First-principles data

The (110) surface of NbIn4 [Im-3m] was studied in r²SCAN (remark: on (110), O next to Nb, H to In), where its H<sub>2</sub>O dissociation barrier relative to the adsorbed molecule at the r2SCAN level equals 0.71 eV, its transition-state (TS) energy for H<sub>2</sub>O splitting at the r2SCAN level equals -0.08 eV and its final-state energy for H<sub>2</sub>O dissociation onto adjacent sites (r2SCAN) equals -0.96 eV. a (20-21)-oriented LaNi<sub>6</sub>Ge<sub>4</sub> surface [#187] was studied in r²SCAN (remark: on the NiGe side of (20−21), next to La and Ni), where its H<sub>2</sub>O dissociation barrier relative to the adsorbed molecule at the r2SCAN level equals 0.42 eV, its final-state energy for H<sub>2</sub>O dissociation onto adjacent sites (r2SCAN) equals -2.20 eV and its transition-state (TS) energy for H<sub>2</sub>O splitting at the r2SCAN level equals -0.45 eV.